Calculated properties

## AlN, Ti-on-Al substitution paired with interstitial H, charge -1, spin 1/2, about Cs symmetry, nucleus: Al with 4 N at 1.86 to 1.90 Å, 3.13 Å from the atom with the most spin
PBEsol on HSE06 geometries results
remark: the isotropic part lacks core polarization
isotropic ²⁷Al hyperfine coupling a: 25.0 MHz
axial ²⁷Al hyperfine coupling b (A∥ = a + 2b): 0.54 MHz

## corundum (Al2O3), Ge-on-Al substitution paired with a Zn-on-Al substitution, charge +1, spin 1/2, about C1 symmetry, nucleus: Al with 6 O at 1.85 to 1.95 Å, 1.86 Å from the atom with the most spin
DD-PBE0 on HSE06 geometries results
remark: the isotropic part lacks core polarization
isotropic ²⁷Al hyperfine coupling a: -11.6 MHz
axial ²⁷Al hyperfine coupling b (A∥ = a + 2b): -0.41 MHz